First-principles data

With HSE06-D3(BJ), we obtain for the band of the O-H stretch of hydrogen-bonded OH bonded to Hf and Si (one mode per cell) at the reacting site before the step O-HfCl3* + H2 → O-HfHCl2* + HCl (earlier: HfCl4 binds at O-H and loses Cl as HCl) on α-cristobalite SiO2(101) with 4.9 single silanols per nm² (1.6 nm² cell) (remark: not checked against measurements) an infrared intensity (per cell, field normal to the surface) of 0.2 km/mol.